Computed values

monoclinic Li₆Zr₂O₇ (C2/c, No. 15) by r²SCAN => mass per unit volume 3.57 g/cc, energy relative to the most stable decomposition products -13 meV/atom, E_coh 5.48 eV per atom
tetragonal TaSe₄ (P4/mcc, No. 124) by r²SCAN => mass per unit volume 7.20 g/cc, energy relative to the most stable decomposition products 46 meV/atom, E_coh 4.17 eV per atom, density of states at the Fermi level 0.24 per eV per atom
orthorhombic K₂SrIn₇ (Cmcm, No. 63) by r²SCAN => mass per unit volume 5.34 g/cc, energy relative to the most stable decomposition products -8 meV/atom, E_coh 2.41 eV per atom, density of states at the Fermi level 0.24 per eV per atom
cubic MgCu₄Sn (F4̄3m, No. 216) by r²SCAN => mass per unit volume 7.73 g/cc, energy relative to the most stable decomposition products -23 meV/atom, E_coh 3.54 eV per atom, density of states at the Fermi level 0.14 per eV per atom
rhombohedral Y₂Tc₃Al (R3̄m, No. 166) by r²SCAN => mass per unit volume 7.48 g/cc, energy relative to the most stable decomposition products -35 meV/atom, E_coh 5.45 eV per atom, density of states at the Fermi level 0.62 per eV per atom
DyIr2Si2 (I4/mmm) by r²SCAN => mass per unit volume 12.28 g/cc, energy relative to the most stable decomposition products -100 meV/atom, density of states at the Fermi level 0.36 per eV per atom
Hf3Zn3O (Fd-3m) by r2SCAN+rVV10 => mass per unit volume 11.76 g/cc, energy relative to the most stable decomposition products 64 meV/atom, E_coh 4.99 eV per atom, density of states at the Fermi level 0.58 per eV per atom
half-Heusler LiMgSb by r²SCAN => mass per unit volume 3.48 g/cc, energy relative to the most stable decomposition products -85 meV/atom, E_coh 2.65 eV per atom
rhombohedral TlScS₂ (R3̄m, No. 166) by r²SCAN => mass per unit volume 5.59 g/cc, energy relative to the most stable decomposition products -19 meV/atom, E_coh 4.58 eV per atom
Ca16V15MoO48 (P-1) by r2SCAN+U => mass per unit volume 4.34 g/cc, energy relative to the most stable decomposition products 1 meV/atom
hexagonal PrPt₃Cu₂ (P6/mmm, No. 191) by r²SCAN => mass per unit volume 13.75 g/cc, energy relative to the most stable decomposition products -24 meV/atom, density of states at the Fermi level 0.45 per eV per atom
211 MAX phase Ti₂AlC by r²SCAN => mass per unit volume 4.04 g/cc, energy relative to the most stable decomposition products -13 meV/atom, E_coh 5.94 eV per atom, density of states at the Fermi level 0.31 per eV per atom; vs measured: density 4.11 g/cm³
cubic TaMnCo₄ (F4̄3m, No. 216) by r²SCAN => mass per unit volume 10.62 g/cc, energy relative to the most stable decomposition products 39 meV/atom, E_coh 5.14 eV per atom, density of states at the Fermi level 0.85 per eV per atom
cubic Cs₂Pb₂Se₃ (I2₁3, No. 199) by r2SCAN+rVV10 => mass per unit volume 4.79 g/cc, energy relative to the most stable decomposition products 86 meV/atom, E_coh 3.16 eV per atom
tetragonal ZrVGe (I4/mmm, No. 139) by r²SCAN => mass per unit volume 6.93 g/cc, energy relative to the most stable decomposition products -88 meV/atom, density of states at the Fermi level 0.39 per eV per atom
rhombohedral Ca₃Bi₂Te₆ (R3̄m, No. 166) by vdW-DF-cx => mass per unit volume 6.01 g/cc, energy relative to the most stable decomposition products 16 meV/atom